{"compound": "wurtzite beryllium oxide", "space_group": "P63mc", "system": "substitutional erbium on the beryllium site (Er(Be))", "method": "DD-RSH-CAM", "distance from the Er atom to its nearest neighbour, O (charge -2) [Å]": 2.09, "displacement of the Er atom from the lattice site (charge -2) [Å]": 0.45, "distance from the Er atom to its nearest neighbour, O (charge -3) [Å]": 2.08, "displacement of the Er atom from the lattice site (charge -3) [Å]": 0.43, "distance from the Er atom to its nearest neighbour, O (charge -5) [Å]": 2.09, "displacement of the Er atom from the lattice site (charge -5) [Å]": 0.34}